DFT results

Task: estimate the GW (G₀W₀@PBE) result for trigonal Ga<sub>4</sub>Te<sub>2</sub>SeS (space group P3m1) (-2.4% biaxial strain in the (0001) plane).
Answer: theoretical E<sub>g</sub> 0.99 eV

Task: estimate the DFT (PBE) result for Nb3N2 (space group R-3m) (+3% biaxial strain in the (0001) plane).
Answer: theoretical E<sub>g</sub> 0.00 eV

Q: What does DFT (PBEsol) give for tetragonal LaBiAl<sub>2</sub>O<sub>6</sub> (space group P4<sub>2</sub>/mcm) (+1.5% uniaxial strain along [100])?
A: The theoretical E<sub>g</sub> is 2.83 eV.

Task: estimate the WC result for wurtzite aluminum nitride (space group P6<sub>3</sub>mc).
Answer: theoretical E<sub>g</sub> 4.02 eV
Experimentally, it has a band gap of 6.2 eV (wurtzite, 300 K, direct).